First-principles data

Task: estimate the r2SCAN meta-GGA result for vacancy-mediated Ag diffusion in TiC [Fm-3m] (occupying the C lattice site, associated with a missing C atom).
Answer: magnetic moment of Ag (in the lowest state) 0.0 μB, relaxation volume (in the lowest state) 16.4 Å³, shortest Ag-Ti distance (in the lowest state) 2.42 Å and shortest Ag-C distance (in the lowest state) 3.04 Å

Task: estimate the r2SCAN meta-GGA result for Ag migration by the vacancy mechanism in Ta2C [P-3m1] (on Ta's site, paired with a vacancy of Ta).
Answer: magnetic moment of Ag (in the lowest state) 0.0 μB, relaxation volume (in the lowest state) -1.0 Å³, shortest Ag-C distance (in the lowest state) 2.45 Å and shortest Ag-Ta distance (in the lowest state) 2.84 Å

Task: estimate the RPBE on rescaled PBEsol geometries result for the solute Ag on the (111) surface of Ni [Fm-3m] (unreconstructed, with the B step (close-packed, with a triangular microfacet), on the vicinal (332) surface with terraces 11.3 Å wide, one Ag per 7.3 Å of step, with Ag in place of a top-layer Ni atom in the terrace's middle).
Answer: magnetic moment of Ag 0.0 μB